{"compound": "V₃B₄", "space_group": "Immm, no. 71", "method": "r2SCAN meta-GGA", "net magnetization [μB/atom]": 0.00}